Simulation summary

When a neutral missing tantalum atom in TaW₂N₃ (space group P-6m2, No. 187) (24-atom host supercell) is calculated with LAK, the electronic DOS in a window of about ±0.4 eV centered on the Fermi energy is 0.283 states/eV per atom.
We ran DFT-PBEsol on PtPd₂NiSi₂ (space group P-4m2, No. 115) and found that its electronic DOS in a window of about ±0.4 eV centered on the Fermi energy is 0.414 states/eV per atom.
When V3S4 (space group P63/m) is calculated with DFT-PBE, the electronic DOS in a window of about ±0.4 eV centered on the Fermi energy is 0.604 states/eV per atom.
When a neutral gold antisite on the phosphorus site (next to 1 Au and 3 Tl) in TlAuP₂ (space group R3m, No. 160) (28-atom host supercell) is calculated with DFT-PBEsol, the electronic DOS in a window of about ±0.4 eV centered on the Fermi energy is 0.501 states/eV per atom.